Simulation summary

r2SCAN meta-GGA predicts that GaSb (Fm-3m) has a density of 6.718 g/cm³, a mean distance to the nearest neighbour of 2.871 Å, a lattice constant a of 5.742 Å and a shortest distance from Ga to another atom of 2.871 Å. As measured, GaSb (zincblende, F-43m) has a density of 5.614 g/cm³. GW (G₀W₀@HSE06) predicts that cubic Mg6GeO8 (Fm-3m) has a calculated smallest direct gap of 7.514 eV. r2SCAN meta-GGA gives cubic Mg6TiO8 (Fm-3m) (-1.5% uniaxial strain along [001]) a lowest optical phonon at the zone centre (negative if imaginary) of 193.8 cm⁻¹. DFT (PBEsol) predicts that monoclinic Ti4MoWAl6 (C2/m) has a longitudinal speed of sound in a polycrystal of 6.338 km/s, a transverse speed of sound in a polycrystal of 3.398 km/s and an elastic Debye temperature of 454.3 K.